With DFT-HSE06, we obtain for a neutral F vacancy in Rb2CaNiF6 (Fm-3m) (30-atom cell) a calculated max. energy gap near E_F of 2.275 eV, a calculated HOMO-LUMO gap of 2.275 eV, a total magnetization of the cell of 5 Bohr magnetons and a maximum atom-resolved spin moment of 1.803 Bohr magnetons.